Computed values

[r2SCAN+rVV10] trigonal KYCu2Sb2 (space group P-3m1): reflectivity (450 nm) = 40 %, reflectivity (550 nm) = 40 %, reflectivity (633 nm) = 45 %, reflectivity (650 nm) = 45 %
[r2SCAN] rhombohedral Sc4Pd2Pt (space group R-3m): reflectivity (450 nm) = 28 %, reflectivity (550 nm) = 51 %, reflectivity (633 nm) = 55 %, reflectivity (650 nm) = 56 %
[r2SCAN] tetragonal CaRuSi3 (space group I4mm): reflectivity (450 nm) = 50 %, reflectivity (550 nm) = 58 %, reflectivity (633 nm) = 63 %, reflectivity (650 nm) = 65 %
[r2SCAN+rVV10] rhombohedral ScHCl (space group R-3m): reflectivity (450 nm) = 42 %, reflectivity (550 nm) = 31 %, reflectivity (633 nm) = 34 %, reflectivity (650 nm) = 35 %
[r2SCAN] orthorhombic Cu9Ag (space group Cmmm): reflectivity (450 nm) = 57 %, reflectivity (550 nm) = 66 %, reflectivity (633 nm) = 71 %, reflectivity (650 nm) = 73 %
[r2SCAN] orthorhombic Ta2Nb3Mo3 (space group Immm): reflectivity (450 nm) = 57 %, reflectivity (550 nm) = 58 %, reflectivity (633 nm) = 61 %, reflectivity (650 nm) = 61 %
[r2SCAN+rVV10] monoclinic RhIrTe4 (space group P2/m): reflectivity (450 nm) = 53 %, reflectivity (550 nm) = 51 %, reflectivity (633 nm) = 50 %, reflectivity (650 nm) = 50 %
[r2SCAN] Pd6Ag2BAs (space group R-3): reflectivity (450 nm) = 53 %, reflectivity (550 nm) = 54 %, reflectivity (633 nm) = 54 %, reflectivity (650 nm) = 55 %
[r2SCAN] orthorhombic IrPt2Cu (space group Cmmm): reflectivity (450 nm) = 65 %, reflectivity (550 nm) = 71 %, reflectivity (633 nm) = 74 %, reflectivity (650 nm) = 75 %
[r2SCAN] orthorhombic IrAgZn6 (space group Pmm2): reflectivity (450 nm) = 50 %, reflectivity (550 nm) = 57 %, reflectivity (633 nm) = 60 %, reflectivity (650 nm) = 62 %
[r2SCAN] Ba2PtAgZn (space group P21/m): reflectivity (450 nm) = 43 %, reflectivity (550 nm) = 45 %, reflectivity (633 nm) = 48 %, reflectivity (650 nm) = 50 %
[r2SCAN] cubic Ba4InNb3O12 (space group Im-3m): reflectivity (450 nm) = 13 %, reflectivity (550 nm) = 10 %, reflectivity (633 nm) = 7 %, reflectivity (650 nm) = 6 %
[r2SCAN] hexagonal Hf3Ni2CuAl3 (space group P-62m): reflectivity (450 nm) = 60 %, reflectivity (550 nm) = 58 %, reflectivity (633 nm) = 57 %, reflectivity (650 nm) = 57 %
[r2SCAN+rVV10] rhombohedral La2C (space group R-3m): reflectivity (450 nm) = 42 %, reflectivity (550 nm) = 51 %, reflectivity (633 nm) = 48 %, reflectivity (650 nm) = 46 %
[r2SCAN] cubic Ni2Au (space group Fd-3m): reflectivity (450 nm) = 52 %, reflectivity (550 nm) = 60 %, reflectivity (633 nm) = 63 %, reflectivity (650 nm) = 63 %
[r2SCAN] orthorhombic DyRhGe (space group Pnma): reflectivity (450 nm) = 43 %, reflectivity (550 nm) = 47 %, reflectivity (633 nm) = 43 %, reflectivity (650 nm) = 42 %
[r2SCAN] orthorhombic GaNb2S4 (space group Imm2): reflectivity (450 nm) = 42 %, reflectivity (550 nm) = 37 %, reflectivity (633 nm) = 34 %, reflectivity (650 nm) = 33 %
[r2SCAN] trigonal Cs3Sr(BO3)2 (space group P-3m1): reflectivity (450 nm) = 6 %, reflectivity (550 nm) = 5 %, reflectivity (633 nm) = 4 %, reflectivity (650 nm) = 4 %
[r2SCAN] tetragonal SrPdGeSi2 (space group I4mm): reflectivity (450 nm) = 51 %, reflectivity (550 nm) = 47 %, reflectivity (633 nm) = 46 %, reflectivity (650 nm) = 47 %
[r2SCAN] hexagonal HfAuAl (space group P-62m): reflectivity (450 nm) = 53 %, reflectivity (550 nm) = 51 %, reflectivity (633 nm) = 52 %, reflectivity (650 nm) = 52 %
[r2SCAN+rVV10] rhombohedral In2Ta3Te6 (space group R32): reflectivity (450 nm) = 41 %, reflectivity (550 nm) = 40 %, reflectivity (633 nm) = 41 %, reflectivity (650 nm) = 41 %
[r2SCAN] tetragonal Ru2GaB2 (space group I4/mmm): reflectivity (450 nm) = 44 %, reflectivity (550 nm) = 44 %, reflectivity (633 nm) = 37 %, reflectivity (650 nm) = 36 %
[r2SCAN] tetragonal Fe2CuGa (space group I4/mmm): reflectivity (450 nm) = 50 %, reflectivity (550 nm) = 56 %, reflectivity (633 nm) = 60 %, reflectivity (650 nm) = 61 %
[r2SCAN] Y2Sc3S4 (space group P-3m1): reflectivity (450 nm) = 33 %, reflectivity (550 nm) = 50 %, reflectivity (633 nm) = 60 %, reflectivity (650 nm) = 61 %